scandium gallium fluoride (ScGaF$_6$) in R$\bar{3}$; DFT (LDA); cell volume per atom 12 A^3/atom
yttrium indium gallium oxide (YIn$_2$GaO$_6$) in P$\bar{6}$m2; DFT-PBEsol; cell volume per atom 13 A^3/atom